According to harmonic transition-state theory on rev-vdW-DF2, the reaction Ru(cyclo[CCH2CH2CHCHCH2CH2CH])(CO)3* → Ru(CO)3* + cyclo[CCH2CH2CHCHCH2CH2CH]* on Ru(0001) (remark: this method missed its lab check on barriers; the saddle is mainly another motion than the bond's breaking) has a log10(k_rev/s⁻¹) at 300 °C, per site at unit coverages of 8.8. At the scalar-relativistic MP2 level, an isolated neutral K–Pt atom pair (lowest state found, E(AB) − E(A) − E(B)) (remark: not checked against measurements) shows an energy relative to the separated atoms at R = 0.4 Å of 3945.7 eV, an energy relative to the separated atoms at R = 0.45 Å of 2782.4 eV, an energy relative to the separated atoms at R = 0.5 Å of 2010.8 eV, an energy relative to the separated atoms at R = 0.6 Å of 1122.9 eV, an energy relative to the separated atoms at R = 0.7 Å of 656.5 eV and an energy relative to the separated atoms at R = 0.8 Å of 387.1 eV.